crystal, case, theory, remark, ⁹¹Zr isotropic hyperfine coupling constant [MHz]
monoclinic ZrO2, "C–Hf complex (C(O)–Hf(Zr)), charge -1, spin 1/2, on the O site with 4 Zr at a mean 2.21 Å, about C1 symmetry, nucleus: Zr with 6 O at 2.05 to 2.31 Å and 1 C at 2.27 Å, 2.27 Å from the atom with the most spin", r2SCAN on HSE06 geometries, this charge is never the stable one; the isotropic part is numerically unsure by about 3 MHz; the isotropic part lacks core polarization; in a test radical the isotropic part was over 25% off the all-electron value, -81.0